DFT results

Formula, Symmetry, System, Method, Remark, Result
LaYRuCu, "F-43m, #216", -, PBEsol, -, lowest optical phonon at the zone centre (negative if imaginary) 68.70 cm⁻¹
vanadium disulfide, "Cmce, #64", "free-standing 2D crystal, 2 layers", LDA, doubtful, work function 6.4 eV
NbMoSi, P-62m, "(10-10) surface, 11.9 Å film", HSE06, -, calculated band gap 0.0 eV
Ruddlesden-Popper Ba2ZrO4, I4/mmm, "W substituting for Zr, 1 in 5", MS0, -, net spin moment of the cell 2 μB